Calculated properties

Q: What does r2SCAN meta-GGA give for RhIrIn2 in P4/mmm, #123?
A: The reflectivity for light of wavelength 450 nm is 41 %, the reflectivity for light of wavelength 550 nm is 47 %, the reflectivity for light of wavelength 633 nm is 50 % and the reflectivity for light of wavelength 650 nm is 51 %.

Task: estimate the r2SCAN meta-GGA result for Sc4Ru2CuIn in R-3m.
Answer: reflectivity for light of wavelength 450 nm 44 %, reflectivity for light of wavelength 550 nm 46 %, reflectivity for light of wavelength 633 nm 41 % and reflectivity for light of wavelength 650 nm 41 %

Q: What does r2SCAN meta-GGA give for NiPdPt2 in P4/mmm?
A: The reflectivity for light of wavelength 450 nm is 64 %, the reflectivity for light of wavelength 550 nm is 71 %, the reflectivity for light of wavelength 633 nm is 75 % and the reflectivity for light of wavelength 650 nm is 75 %.

Q: What does r2SCAN meta-GGA give for Pt2PdAl in P4/mbm, #127?
A: The reflectivity for light of wavelength 450 nm is 55 %, the reflectivity for light of wavelength 550 nm is 58 %, the reflectivity for light of wavelength 633 nm is 57 % and the reflectivity for light of wavelength 650 nm is 58 %.

Q: What does r2SCAN meta-GGA give for Ta3Nb in P4/mmm, #123?
A: The reflectivity for light of wavelength 450 nm is 45 %, the reflectivity for light of wavelength 550 nm is 39 %, the reflectivity for light of wavelength 633 nm is 51 % and the reflectivity for light of wavelength 650 nm is 56 %.

Task: estimate the r2SCAN meta-GGA result for Hf4NSe5 in C2/m, #12.
Answer: reflectivity for light of wavelength 450 nm 41 %, reflectivity for light of wavelength 550 nm 43 %, reflectivity for light of wavelength 633 nm 41 % and reflectivity for light of wavelength 650 nm 40 %

Q: What does r2SCAN meta-GGA give for EuHg2In in Fm-3m, #225?
A: The reflectivity for light of wavelength 450 nm is 52 %, the reflectivity for light of wavelength 550 nm is 69 %, the reflectivity for light of wavelength 633 nm is 78 % and the reflectivity for light of wavelength 650 nm is 78 %.

Q: What does r2SCAN meta-GGA give for VMn2Ru3 in P4/mmm, #123?
A: The reflectivity for light of wavelength 450 nm is 63 %, the reflectivity for light of wavelength 550 nm is 64 %, the reflectivity for light of wavelength 633 nm is 62 % and the reflectivity for light of wavelength 650 nm is 62 %.

Q: What does r2SCAN meta-GGA give for Ta2SiC in P63/mmc?
A: The reflectivity for light of wavelength 450 nm is 48 %, the reflectivity for light of wavelength 550 nm is 62 %, the reflectivity for light of wavelength 633 nm is 60 % and the reflectivity for light of wavelength 650 nm is 58 %.

Q: What does r2SCAN meta-GGA give for YCu4Si2 in Cmmm, #65?
A: The reflectivity for light of wavelength 450 nm is 45 %, the reflectivity for light of wavelength 550 nm is 45 %, the reflectivity for light of wavelength 633 nm is 53 % and the reflectivity for light of wavelength 650 nm is 54 %.

Q: What does r2SCAN meta-GGA give for Pd2CuBi in Fm-3m, #225?
A: The reflectivity for light of wavelength 450 nm is 55 %, the reflectivity for light of wavelength 550 nm is 46 %, the reflectivity for light of wavelength 633 nm is 39 % and the reflectivity for light of wavelength 650 nm is 40 %.

Task: estimate the r2SCAN meta-GGA result for Mg2Rh2Ge in Immm.
Answer: reflectivity for light of wavelength 450 nm 46 %, reflectivity for light of wavelength 550 nm 46 %, reflectivity for light of wavelength 633 nm 51 % and reflectivity for light of wavelength 650 nm 52 %